First-principles data

| crystal | symmetry | system | theory | substitution energy [eV] |
|---|---|---|---|---|
| hexagonal hafnium diboride | - | point defect Re_Hf, 1 of 8 replaced | PET-OMat-S (machine-learned potential) | 3.4 |
| trigonal B6PAs3Sb2 | P3m1, trigonal | point defect Bi_As (site 1 of 3), 1 of 12 replaced | hybrid DFT (HSE06) | 2.3 |